HgZn2Te3 (space group I-4m2) by hybrid DFT (HSE06) → volume 31.0 Å³ per atom